Simulation summary

We ran HSE12 on Zr₂TaSi₂ (space group P4/mbm, #127) and found that its N(E) within ~0.2 eV of E_F is 0.265 states/eV per atom.
We ran TM on ordered Cd₀.₅Mg₀.₅S (space group P4/mmm, #123) and found that its cell volume per atom is 18.9 A^3/atom.
When Y₆Zn₂AlIn₃ (space group I4mm, #107) is calculated with r2SCAN+SOC, the cell volume per atom is 24.7 A^3/atom.
When Ca₂In₂S₅ (space group P3̄m1, #164) ((0001) in-plane biaxial strain of +1.6%) is calculated with HSE06+D3, the calculated minimum direct energy gap is 1.569 eV, the E_strained − E_unstrained is 3.880 meV atom⁻¹ and the half-trace of the in-plane stress tensor (compression negative) is 1.548 GPa.